DFT results

| Compound | Space group | Theory | Surface energy [J m⁻²] |
|---|---|---|---|
| AlFe3Sc2 (11-22) surface | P6_3/mmc | DFT (r2SCAN) | 1.86 |